{"formula": "In3Ru2Mn", "sg": "P4/mmm", "xc": "DFT-PBEsol", "bulk modulus B_0 [GPa]": 145}
{"formula": "La2YIn3S6", "sg": "C2/m", "xc": "DFT-PBEsol", "bulk modulus B_0 [GPa]": 45}
{"formula": "GaPd2Zr", "sg": "P63/mmc", "xc": "PET-MAD-S 1.6 (machine-learned potential)", "bulk modulus B_0 [GPa]": 150}
{"formula": "Sn2Ag6Sr", "sg": "P4/mmm", "xc": "DFT-PBEsol", "bulk modulus B_0 [GPa]": 73}